First-principles data

PBEsol run on CuTi2O5 [C2/c], neutral O vacancy (3-fold site), 32-atom cell finished: calculated widest band gap in the vicinity of the Fermi level = 0.659 eV, calculated occupied-unoccupied gap = 0.059 eV
WC run on Cd6STe5 [P3m1], neutral Cd vacancy (site 4 of 6), 36-atom cell, from the pure elements (remark: doubtful: it includes the strain energy of another functional's geometry) finished: formation energy E_f = 2.3 eV